Formula, Space group, Case, observed, Method, Remark, Result
ullmannite-type IrBiS, -, -3.6% uniaxial strain parallel to [001], -, r2SCAN+D3(BJ)+SOC, -, volume 19.0 Å³ per atom
monoclinic C24H28N2O4, C2/c, at p = 1 GPa, -, r2SCAN+rVV10, -, calculated smallest direct gap 1.706 eV
ilmenite-type ZnTiO3, -, -0.5% uniaxial strain parallel to [0001], unstrained ZnTiO3 (R-3): band gap 3.06 eV, DD-RSH-CAM, -, calculated smallest direct gap 6.017 eV
trigonal Co1 Cu2, P-3m1, -, -, PBEsol, -, density of states within about 0.2 eV of the Fermi level 0.775 states/eV per atom; mean Fermi velocity 3.952 10⁵ m/s; spin polarisation near the Fermi level -54.71 %; largest spin moment on one atom 1.534 μB
Mn2Co3Si, P63/mmc, on the lattice of Ti2Co3Si, -, PBEsol, -, density of states within about 0.4 eV of the Fermi level 1.155 states/eV per atom; spin polarisation near the Fermi level -28.67 %; shear modulus (Hill average) 62.35 GPa; Young's modulus (Hill average) 163.6 GPa; elastic constant C11 227.9 GPa; elastic constant C12 119.8 GPa
tetragonal Ag2 Al1 Ba1 Te4, I-42m, -, -, rMS-RPBEl, -, density of states within about 0.2 eV of the Fermi level 0.366 states/eV per atom
NaInO2, R-3m, -1.6% uniaxial strain along [1-100], unstrained NaInO2 (R-3m): band gap 3.9 eV (powder), MS-B86bl, -, calculated band gap 2.25 eV
triclinic Cu8 Pb1 Pt6 Sn1, P-1, -, -, r2SCAN, -, lattice constant a 4.679 Å; lattice constant b 7.189 Å; lattice constant c 7.274 Å; density 14.51 g/cm³; mean distance to the nearest neighbour 2.628 Å; shortest distance from Pt to its first shell of neighbours 2.574 Å
TiW3Co8, P-4m2, -, -, HSE06, -, calculated band gap 0.00 eV
YZnGa, P-6m2, -, -, PET-OMAD-S (machine-learned potential), -, elastic Debye temperature 345.2 K
monoclinic Ag1 I4 Ni1, C2, "[010], [100] shear strain component = +4.5%", -, r2SCAN, -, net moment 0.00 μB per atom
Sc5AgSe8, I-4, -, -, PBEsol, -, hole mass (harmonic mean over directions) 1.280 m_e
triclinic Cu1 O6 V2, P-1, +2% uniaxial strain parallel to [001], -, PBEsol, -, volume 12.9 Å³ per atom
NiPd2Fe, P4/mmm, -1% biaxial strain in the (001) plane, -, MVS, doubtful, mean Fermi velocity 3.611 10⁵ m/s
monoclinic Al1 As7 Ga6 In1 Sb1, Cm, -1.5% uniaxial strain parallel to [001], -, GFN1-xTB (tight binding), -, "energy relative to the unstrained cell 1.303 meV/atom; uniaxial stress, positive in tension -1.124 GPa"
orthorhombic Ba2 Cd1 S3, Pnma, -, -, r2SCAN, -, longest distance from Cd to its first shell of neighbours 2.576 Å
monoclinic As4 Be1 Mg1 Pb1 Si1, C2, -, -, SOGGA11-X, -, calculated smallest direct gap 2.404 eV
rhombohedral Li2 Mn2 Ni1 O6, R3, -, -, PBEsol, -, density 4.547 g/cm³; mean distance to the nearest neighbour 1.934 Å; lattice constant a 4.883 Å; lattice constant c 14.77 Å; mean distance from the Li site to its 11 nearest neighbours 2.402 Å
orthorhombic N2 Sc4 Te3, Pnma, +3% uniaxial strain parallel to [100], -, PBEsol, -, volume 22.2 Å³ per atom
tetragonal ordered Sr0.2Ca0.8Ag, P4/mmm, under biaxial strain of -1% in the (001) plane, -, r2SCAN, -, volume 25.6 Å³ per atom
cubic Pb, Im-3m, +0.5% uniaxial strain parallel to [001], -, MEAM (force field), -, "energy relative to the unstrained cell 0.043 meV/atom; uniaxial stress, positive in tension 0.101 GPa"
rhombohedral Be1 S4 Te2 Zn5, R3, -, -, HSE06, -, volume 21.6 Å³ per atom
tetragonal Co4 Ge1 Pt4, I4/mmm, -, -, LDA, -, energy of formation -0.12 eV per atom
orthorhombic Al3 Co1 Ni1, Imm2, "+1% equibiaxial strain in (100), other strain components zero", -, PBEsol, -, "density of states within about 0.2 eV of the Fermi level 0.614 states/eV per atom; energy relative to the unstrained cell 2.469 meV/atom; mean in-plane stress, positive in tension 3.107 GPa"
orthorhombic C6H6, Pbca, under biaxial strain of +2.25% in the (010) plane, -, HSE06+D3(BJ), -, mean electron mass 2.43 electron masses
rhombohedral Bi2 Ca1 Hg2 Na2, R-3m, under biaxial strain of -2% in the (0001) plane, -, r2SCAN, -, volume 29.4 Å³ per atom
HfTi2S2Se4, P3m1, -, -, rev-vdW-DF2, -, elastic constant C33 41.19 GPa; elastic constant C44 13.90 GPa; Poisson's ratio (Hill average) 0.213
tetragonal Ag1 K1 Mn1 Te2, I-4m2, -, -, HSE06, -, largest spin moment on one atom 4.377 μB
NiAs-type NbS, P63/mmc, -, -, LDA+SOC, -, density of states within about 0.2 eV of the Fermi level 0.659 states/eV per atom
Ag2NiPbO4, P2/m, -, -, r2SCAN, not the ground state, volume 14.0 Å³ per atom
tetragonal Ga2 Pb1 Rb2 Sn1, P4mm, -, -, r2SCAN, doubtful, density of states within about 0.2 eV of the Fermi level 0.371 states/eV per atom
trigonal Cs2 F6 Mn1, P-3m1, -, -, r2SCAN, -, onset of strong absorption (10 per μm) 4.692 eV; reflectance at 589 nm 6.660 %; refractive index at 589 nm 1.696; extinction coefficient at 589 nm 0.000; refractive index at 193 nm 1.530; extinction coefficient at 193 nm 1.631